lithium metathiogermanate (No. 9)
functional: r2SCANh
volume per atom: 20.1 A^3/atom